Relaxed structures from a DFT study of AlH(CH3) adsorbed on Al-terminated γ-TiAl(110) precovered with 7.3 I per nm²

They can include metastable forms and reference structures, such as a clean host or a free molecule. Learned potentials proposed many of the starting structures, and made any amorphous part.

A slab (Al49CH4I10Ti36), relaxed in rev-vdW-DF2 with the first 48 atoms held:
100
Lattice="12.1905 0 0 -4.0635 11.2331 0 0 0 27.5" pbc="T T F"
Al 0 1.404 6
Al 4.064 1.404 6
Al 8.127 1.404 6
Al 0 4.212 6
Al 4.064 4.212 6
Al 8.127 4.212 6
Al 0 7.021 6
Al 4.064 7.021 6
Al 8.127 7.021 6
Al 0 9.829 6
Al 4.064 9.829 6
Al 8.127 9.829 6
Ti 2.032 0 7.404
Ti 6.095 0 7.404
Ti 10.159 0 7.404
Ti 2.032 2.808 7.404
Ti 6.095 2.808 7.404
Ti 10.159 2.808 7.404
Ti -2.032 5.617 7.404
Ti 2.032 5.617 7.404
Ti 6.095 5.617 7.404
Ti -2.032 8.425 7.404
Ti 2.032 8.425 7.404
Ti 6.095 8.425 7.404
Al 0 1.404 8.808
Al 4.064 1.404 8.808
Al 8.127 1.404 8.808
Al 0 4.212 8.808
Al 4.064 4.212 8.808
Al 8.127 4.212 8.808
Al 0 7.021 8.808
Al 4.064 7.021 8.808
Al 8.127 7.021 8.808
Al 0 9.829 8.808
Al 4.064 9.829 8.808
Al 8.127 9.829 8.808
Ti 2.032 0 10.212
Ti 6.095 0 10.212
Ti 10.159 0 10.212
Ti 2.032 2.808 10.212
Ti 6.095 2.808 10.212
Ti 10.159 2.808 10.212
Ti -2.032 5.617 10.212
Ti 2.032 5.617 10.212
Ti 6.095 5.617 10.212
Ti -2.032 8.425 10.212
Ti 2.032 8.425 10.212
Ti 6.095 8.425 10.212
Al 0.008 1.43 11.619
Al 4.049 1.418 11.604
Al -0.007 4.241 11.594
Al 8.142 4.175 11.575
Al 8.141 7.018 11.561
Al 0 7.056 11.648
Al 8.142 9.866 11.582
Al 8.136 1.36 11.654
Al 4.065 4.199 11.687
Al 4.08 6.993 11.724
Al 4.064 9.802 11.685
Al -0.012 9.874 11.65
Ti 10.154 2.855 12.93
Ti 10.104 5.651 12.908
Ti 6.255 5.503 13.005
Ti 6.195 8.392 12.952
Ti -2.058 8.52 12.968
Ti 1.976 8.459 13.019
Ti 6.135 11.21 12.986
Ti 1.917 0.098 13.145
Ti 1.959 5.607 13.075
Ti 2.027 11.218 13.148
Ti 6.303 2.746 13.189
Ti 1.815 2.901 13.198
Al 4.05 1.561 14.152
Al -0.219 4.306 14.446
Al 4.19 4.269 14.416
Al 8.195 7.018 14.386
Al 8.067 9.823 14.422
Al -0.379 1.468 14.526
Al 8.312 4.242 14.496
Al -0.09 9.812 14.54
Al -0.672 7.067 14.704
Al 9.022 1.421 14.861
Al 5.118 6.954 14.876
Al 5.033 9.781 14.937
I 2.363 7.153 15.415
I 6.479 1.194 15.743
I 2.038 1.341 15.919
H 5.558 6.78 16.556
I 8.332 8.481 16.824
I -0.542 5.555 16.975
I 10.67 1.609 17.129
I 0.028 9.711 17.198
I 3.847 4.143 17.426
I 7.955 4.441 17.444
I 4.363 9.618 17.45
Al 5.785 5.824 17.899
C 5.759 6.639 19.668
H 6.5 7.449 19.74
H 4.766 7.058 19.886
H 5.995 5.883 20.433

A slab (Al49CH4I10Ti36), relaxed in rev-vdW-DF2 with the first 48 atoms held:
100
Lattice="12.1905 0 0 -4.0635 11.2331 0 0 0 27.5" pbc="T T F"
Al 0 1.404 6
Al 4.064 1.404 6
Al 8.127 1.404 6
Al 0 4.212 6
Al 4.064 4.212 6
Al 8.127 4.212 6
Al 0 7.021 6
Al 4.064 7.021 6
Al 8.127 7.021 6
Al 0 9.829 6
Al 4.064 9.829 6
Al 8.127 9.829 6
Ti 2.032 0 7.404
Ti 6.095 0 7.404
Ti 10.159 0 7.404
Ti 2.032 2.808 7.404
Ti 6.095 2.808 7.404
Ti 10.159 2.808 7.404
Ti -2.032 5.617 7.404
Ti 2.032 5.617 7.404
Ti 6.095 5.617 7.404
Ti -2.032 8.425 7.404
Ti 2.032 8.425 7.404
Ti 6.095 8.425 7.404
Al 0 1.404 8.808
Al 4.064 1.404 8.808
Al 8.127 1.404 8.808
Al 0 4.212 8.808
Al 4.064 4.212 8.808
Al 8.127 4.212 8.808
Al 0 7.021 8.808
Al 4.064 7.021 8.808
Al 8.127 7.021 8.808
Al 0 9.829 8.808
Al 4.064 9.829 8.808
Al 8.127 9.829 8.808
Ti 2.032 0 10.212
Ti 6.095 0 10.212
Ti 10.159 0 10.212
Ti 2.032 2.808 10.212
Ti 6.095 2.808 10.212
Ti 10.159 2.808 10.212
Ti -2.032 5.617 10.212
Ti 2.032 5.617 10.212
Ti 6.095 5.617 10.212
Ti -2.032 8.425 10.212
Ti 2.032 8.425 10.212
Ti 6.095 8.425 10.212
Al 0.007 1.394 11.606
Al 4.054 1.422 11.576
Al 8.127 1.383 11.649
Al -0.004 4.22 11.578
Al 8.138 4.194 11.589
Al 4.053 6.992 11.562
Al 8.132 7.037 11.616
Al 0.013 7.066 11.634
Al 4.05 9.809 11.624
Al 8.145 9.81 11.61
Al 0.008 9.862 11.644
Al 4.062 4.2 11.705
Ti 10.174 2.815 12.933
Ti -2.019 5.588 12.9
Ti 6.089 11.139 12.938
Ti 6.14 0.025 13.112
Ti 1.957 0.069 13.107
Ti 1.827 2.86 13.138
Ti 6.27 5.545 13.13
Ti 1.885 5.577 13.121
Ti 2.06 8.441 13.087
Ti 6.073 8.363 13.065
Ti -2.006 8.552 13.112
Ti 6.266 2.82 13.165
Al 4.067 1.513 14.105
Al 4.093 6.885 14.1
Al -0.33 7.015 14.344
Al 8.461 6.993 14.296
Al 8.016 9.846 14.431
Al -0.412 1.396 14.482
Al 4.098 4.197 14.532
Al 0.039 9.881 14.476
Al -0.304 4.229 14.614
Al 8.531 4.186 14.648
Al 4.193 9.854 14.577
Al 9.017 1.383 14.839
I 6.46 1.387 15.671
I 1.945 7.075 15.727
I 1.989 1.501 15.799
I 6.279 7.061 15.795
Al -2.244 8.821 15.946
H 8.456 9.828 16.09
I 10.673 1.054 17.025
I 4.095 4.232 17.179
I 8.222 4.221 17.242
I -0.135 4.595 17.209
I 4.009 9.593 17.249
I -0.034 10.031 17.23
H 8.717 7.12 17.556
C -2.598 7.781 17.59
H -1.729 7.17 17.872
H -2.765 8.535 18.378

A slab (Al49CH4I10Ti36), relaxed in rev-vdW-DF2 with the first 48 atoms held:
100
Lattice="12.1905 0 0 -4.0635 11.2331 0 0 0 27.5" pbc="T T F"
Al 0 1.404 6
Al 4.064 1.404 6
Al 8.127 1.404 6
Al 0 4.212 6
Al 4.064 4.212 6
Al 8.127 4.212 6
Al 0 7.021 6
Al 4.064 7.021 6
Al 8.127 7.021 6
Al 0 9.829 6
Al 4.064 9.829 6
Al 8.127 9.829 6
Ti 2.032 0 7.404
Ti 6.095 0 7.404
Ti 10.159 0 7.404
Ti 2.032 2.808 7.404
Ti 6.095 2.808 7.404
Ti 10.159 2.808 7.404
Ti -2.032 5.617 7.404
Ti 2.032 5.617 7.404
Ti 6.095 5.617 7.404
Ti -2.032 8.425 7.404
Ti 2.032 8.425 7.404
Ti 6.095 8.425 7.404
Al 0 1.404 8.808
Al 4.064 1.404 8.808
Al 8.127 1.404 8.808
Al 0 4.212 8.808
Al 4.064 4.212 8.808
Al 8.127 4.212 8.808
Al 0 7.021 8.808
Al 4.064 7.021 8.808
Al 8.127 7.021 8.808
Al 0 9.829 8.808
Al 4.064 9.829 8.808
Al 8.127 9.829 8.808
Ti 2.032 0 10.212
Ti 6.095 0 10.212
Ti 10.159 0 10.212
Ti 2.032 2.808 10.212
Ti 6.095 2.808 10.212
Ti 10.159 2.808 10.212
Ti -2.032 5.617 10.212
Ti 2.032 5.617 10.212
Ti 6.095 5.617 10.212
Ti -2.032 8.425 10.212
Ti 2.032 8.425 10.212
Ti 6.095 8.425 10.212
Al -0.014 1.399 11.566
Al 8.135 1.361 11.636
Al -0.02 4.225 11.561
Al 8.122 4.223 11.616
Al 8.128 6.987 11.625
Al -0.004 7.066 11.623
Al 4.08 9.774 11.639
Al 8.129 9.809 11.582
Al 4.087 4.239 11.688
Al -0.013 9.886 11.65
Al 4.058 1.436 11.752
Al 4.076 6.994 11.757
Ti 10.203 2.793 12.891
Ti -2.026 5.602 12.923
Ti 1.933 0.017 12.995
Ti 6.245 2.807 13.05
Ti 1.831 2.854 13.029
Ti 1.878 5.614 13.028
Ti 6.24 8.382 13.036
Ti -2.037 8.452 13.003
Ti 6.121 11.155 12.968
Ti 1.966 8.502 13.053
Ti 2.1 11.172 13.055
Ti 6.184 5.573 13.323
Al 3.836 4.03 14.297
Al -0.086 1.425 14.432
Al 8.38 4.157 14.422
Al 4.196 9.806 14.422
Al 8.18 9.808 14.414
Al -0.172 4.196 14.456
Al 8.374 6.991 14.489
Al -0.262 9.917 14.514
Al 8.803 1.375 14.709
Al -0.519 7.009 14.678
Al 2.984 1.461 14.993
I 5.86 1.367 15.426
I 2.177 7.038 15.369
Al 6.002 7.929 15.584
I 5.242 5.184 16.271
I 11.995 0.031 16.798
I 8.824 2.699 17.049
I -0.617 5.364 16.994
I 8.101 7.331 17.275
I 4.42 9.335 17.281
I -0.163 9.564 17.378
I 2.76 2.324 17.661
H 5.771 0.948 18.742
Al 4.267 0.477 18.948
H -1.743 11.028 20.485
C 3.368 0.094 20.64
H -0.186 10.511 21.177
H 3.375 0.979 21.295

A slab (Al49CH4I10Ti36), relaxed in rev-vdW-DF2 with the first 48 atoms held:
100
Lattice="12.1905 0 0 -4.0635 11.2331 0 0 0 27.5" pbc="T T F"
Al 0 1.404 6
Al 4.064 1.404 6
Al 8.127 1.404 6
Al 0 4.212 6
Al 4.064 4.212 6
Al 8.127 4.212 6
Al 0 7.021 6
Al 4.064 7.021 6
Al 8.127 7.021 6
Al 0 9.829 6
Al 4.064 9.829 6
Al 8.127 9.829 6
Ti 2.032 0 7.404
Ti 6.095 0 7.404
Ti 10.159 0 7.404
Ti 2.032 2.808 7.404
Ti 6.095 2.808 7.404
Ti 10.159 2.808 7.404
Ti -2.032 5.617 7.404
Ti 2.032 5.617 7.404
Ti 6.095 5.617 7.404
Ti -2.032 8.425 7.404
Ti 2.032 8.425 7.404
Ti 6.095 8.425 7.404
Al 0 1.404 8.808
Al 4.064 1.404 8.808
Al 8.127 1.404 8.808
Al 0 4.212 8.808
Al 4.064 4.212 8.808
Al 8.127 4.212 8.808
Al 0 7.021 8.808
Al 4.064 7.021 8.808
Al 8.127 7.021 8.808
Al 0 9.829 8.808
Al 4.064 9.829 8.808
Al 8.127 9.829 8.808
Ti 2.032 0 10.212
Ti 6.095 0 10.212
Ti 10.159 0 10.212
Ti 2.032 2.808 10.212
Ti 6.095 2.808 10.212
Ti 10.159 2.808 10.212
Ti -2.032 5.617 10.212
Ti 2.032 5.617 10.212
Ti 6.095 5.617 10.212
Ti -2.032 8.425 10.212
Ti 2.032 8.425 10.212
Ti 6.095 8.425 10.212
Al 4.056 1.387 11.608
Al 8.132 1.39 11.604
Al -0.007 4.204 11.568
Al 4.059 4.228 11.62
Al 8.135 4.223 11.63
Al -0.013 7.014 11.627
Al 4.071 7.012 11.623
Al 8.134 7.02 11.618
Al -0.009 9.819 11.581
Al 4.069 9.824 11.572
Al 8.135 9.846 11.584
Al 0.002 1.417 11.656
Ti 6.098 2.728 12.951
Ti 2.065 0.053 13.129
Ti 10.124 0.07 13.134
Ti 2.112 2.801 13.117
Ti 10.078 2.796 13.115
Ti 1.996 5.614 13.086
Ti 10.149 5.61 13.093
Ti 6.129 5.677 13.121
Ti -2.052 8.399 13.116
Ti 2.013 8.356 13.112
Ti 6.142 8.418 13.065
Ti 2.035 11.219 13.088
Al 0.003 4.162 14.124
Al 4.065 9.803 14.146
Al 0.017 9.807 14.163
Al 8.106 9.87 14.165
Al 4.326 4.182 14.268
Al 7.846 4.179 14.325
Al 4.042 7.006 14.416
Al 8.14 6.999 14.507
Al 0.011 1.449 14.581
Al 4.194 1.429 14.61
Al 7.997 1.441 14.602
Al -0.025 6.987 14.573
I 10.056 4.244 15.797
I 2.179 4.323 15.825
I -2.033 9.867 15.9
Al 5.878 5.897 15.964
I 2.077 9.719 15.954
I 6.028 9.912 15.96
H 4.428 7.023 16.09
I 4.09 1.378 17.232
I -0.001 1.505 17.233
I 7.994 1.571 17.23
I -0.015 6.953 17.259
I 8.047 7.107 17.28
H 4.576 4.258 17.582
C 5.486 4.869 17.605
H 6.326 4.204 17.857
H 5.381 5.616 18.41

A slab (Al49CH4I10Ti36), relaxed in rev-vdW-DF2 with the first 48 atoms held:
100
Lattice="12.1905 0 0 -4.0635 11.2331 0 0 0 27.5" pbc="T T F"
Al 0 1.404 6
Al 4.064 1.404 6
Al 8.127 1.404 6
Al 0 4.212 6
Al 4.064 4.212 6
Al 8.127 4.212 6
Al 0 7.021 6
Al 4.064 7.021 6
Al 8.127 7.021 6
Al 0 9.829 6
Al 4.064 9.829 6
Al 8.127 9.829 6
Ti 2.032 0 7.404
Ti 6.095 0 7.404
Ti 10.159 0 7.404
Ti 2.032 2.808 7.404
Ti 6.095 2.808 7.404
Ti 10.159 2.808 7.404
Ti -2.032 5.617 7.404
Ti 2.032 5.617 7.404
Ti 6.095 5.617 7.404
Ti -2.032 8.425 7.404
Ti 2.032 8.425 7.404
Ti 6.095 8.425 7.404
Al 0 1.404 8.808
Al 4.064 1.404 8.808
Al 8.127 1.404 8.808
Al 0 4.212 8.808
Al 4.064 4.212 8.808
Al 8.127 4.212 8.808
Al 0 7.021 8.808
Al 4.064 7.021 8.808
Al 8.127 7.021 8.808
Al 0 9.829 8.808
Al 4.064 9.829 8.808
Al 8.127 9.829 8.808
Ti 2.032 0 10.212
Ti 6.095 0 10.212
Ti 10.159 0 10.212
Ti 2.032 2.808 10.212
Ti 6.095 2.808 10.212
Ti 10.159 2.808 10.212
Ti -2.032 5.617 10.212
Ti 2.032 5.617 10.212
Ti 6.095 5.617 10.212
Ti -2.032 8.425 10.212
Ti 2.032 8.425 10.212
Ti 6.095 8.425 10.212
Al -0.001 1.409 11.56
Al 0.003 4.224 11.588
Al 8.143 4.175 11.624
Al 0.008 7.039 11.637
Al 4.058 7.014 11.602
Al 8.128 6.99 11.627
Al 0.012 9.847 11.603
Al 8.113 9.79 11.561
Al 4.067 1.44 11.677
Al 8.127 1.377 11.697
Al 4.053 4.248 11.706
Al 4.05 9.794 11.671
Ti 1.967 0.017 12.881
Ti -2.008 5.558 12.948
Ti -2.036 8.465 12.911
Ti 6.139 11.127 12.945
Ti 10.24 2.77 12.965
Ti 1.935 2.881 13.049
Ti 2.012 11.196 13.044
Ti 6.113 2.867 13.06
Ti 6.187 8.329 13.134
Ti 1.806 5.641 13.216
Ti 6.288 5.551 13.188
Ti 1.937 8.448 13.203
Al 4.036 6.902 14.147
Al -0.006 1.367 14.383
Al 8.249 9.803 14.355
Al -0.21 9.886 14.397
Al -0.17 4.147 14.528
Al 8.382 4.128 14.477
Al 3.918 4.171 14.548
Al 4.187 9.857 14.53
Al 8.68 6.998 14.601
Al -0.624 7.046 14.667
Al 3.225 1.421 14.842
Al 9.018 1.376 14.811
I 6.28 1.428 15.403
I 1.777 7.143 15.907
I 6.203 7.055 15.855
H 9.446 1.507 16.502
I 7.923 11.007 16.771
I -2.124 7.342 17.041
I -0.48 10.99 17.002
I 3.888 4.035 17.205
I 4.018 9.872 17.214
I -0.156 3.756 17.378
I 7.897 4.13 17.482
Al 9.806 2.425 17.852
C 9.821 1.566 19.6
H 10.675 0.883 19.717
H 8.895 0.99 19.743
H 9.879 2.332 20.388

A slab (Al48I10Ti36), relaxed in rev-vdW-DF2 with the first 48 atoms held:
94
Lattice="12.1905 0 0 -4.0635 11.2331 0 0 0 27.5" pbc="T T F"
Al 0 1.404 6
Al 4.064 1.404 6
Al 8.127 1.404 6
Al 0 4.212 6
Al 4.064 4.212 6
Al 8.127 4.212 6
Al 0 7.021 6
Al 4.064 7.021 6
Al 8.127 7.021 6
Al 0 9.829 6
Al 4.064 9.829 6
Al 8.127 9.829 6
Ti 2.032 0 7.404
Ti 6.095 0 7.404
Ti 10.159 0 7.404
Ti 2.032 2.808 7.404
Ti 6.095 2.808 7.404
Ti 10.159 2.808 7.404
Ti -2.032 5.617 7.404
Ti 2.032 5.617 7.404
Ti 6.095 5.617 7.404
Ti -2.032 8.425 7.404
Ti 2.032 8.425 7.404
Ti 6.095 8.425 7.404
Al 0 1.404 8.808
Al 4.064 1.404 8.808
Al 8.127 1.404 8.808
Al 0 4.212 8.808
Al 4.064 4.212 8.808
Al 8.127 4.212 8.808
Al 0 7.021 8.808
Al 4.064 7.021 8.808
Al 8.127 7.021 8.808
Al 0 9.829 8.808
Al 4.064 9.829 8.808
Al 8.127 9.829 8.808
Ti 2.032 0 10.212
Ti 6.095 0 10.212
Ti 10.159 0 10.212
Ti 2.032 2.808 10.212
Ti 6.095 2.808 10.212
Ti 10.159 2.808 10.212
Ti -2.032 5.617 10.212
Ti 2.032 5.617 10.212
Ti 6.095 5.617 10.212
Ti -2.032 8.425 10.212
Ti 2.032 8.425 10.212
Ti 6.095 8.425 10.212
Al 0.004 1.424 11.624
Al 4.037 1.376 11.6
Al 8.138 1.397 11.642
Al 4.054 4.144 11.644
Al 8.119 4.19 11.587
Al 0.011 4.265 11.617
Al 4.067 6.983 11.637
Al 8.123 7.007 11.57
Al 4.087 9.827 11.603
Al 8.117 9.836 11.583
Al 0.011 7.056 11.726
Al -0.003 9.837 11.675
Ti 10.167 2.88 12.925
Ti 6.133 8.386 12.919
Ti 6.089 5.474 12.962
Ti 2.08 5.551 12.999
Ti 10.088 5.682 12.961
Ti 2.135 8.471 13.014
Ti 6.119 11.205 12.955
Ti 6.149 2.695 13.131
Ti -2.16 8.5 13.066
Ti 1.914 2.778 13.177
Ti -2.278 11.208 13.194
Ti 2.244 11.19 13.223
Al 4.055 1.261 14.145
Al 8.249 4.153 14.37
Al -0.11 4.276 14.388
Al 4.521 6.985 14.446
Al 8.031 6.996 14.359
Al 0.032 9.786 14.401
Al 4.182 4.172 14.536
Al 7.876 9.768 14.524
Al -0.454 1.439 14.567
Al 4.511 9.783 14.631
Al 8.918 1.421 14.776
I 2.033 7.02 15.344
Al -1.831 8.142 15.679
I 2.001 1.389 15.902
I 6.457 1.404 15.852
I 7.565 5.435 16.657
I -0.857 5.636 16.733
I 10.5 1.658 17.097
I 3.926 4.289 17.178
I 8.373 9.207 17.237
I 4.384 9.336 17.213
I 0.07 9.574 17.197
